{"compound": "barium zinc fluoride (010) (Cmc2_1)/cadmium cyanamide (01-12) (R-3m) interface", "method": "r2SCAN+rVV10 with HSE06 band edges", "Ev(BaZnF4) - Ev(CdCN2) [eV]": -3.70, "Ec(BaZnF4) - Ec(CdCN2) [eV]": -0.13}
{"compound": "indium phosphide (100) (F-43m)/AlInAs2 (001) (P-4m2) [zincblende (100)] interface, lattice match 4", "method": "r2SCAN+rVV10", "remark": "not checked against measurements", "Ev(InP) - Ev(AlInAs2) [eV]": -0.19, "Ec(InP) - Ec(AlInAs2) [eV]": -0.27}